Simulation summary

When Pd2 Pt1 (P-3m1) (+3% (0001) biaxial strain) is calculated with optB88-vdW, the lowest optical phonon frequency at Γ (imaginary shown as negative) is 83.61 cm⁻¹.
When As1 Cu3 Se4 (I-42m) (uniaxially strained by +1.6% along [001]) is calculated with PBEsol, the lowest optical phonon frequency at Γ (imaginary shown as negative) is 63.24 cm⁻¹.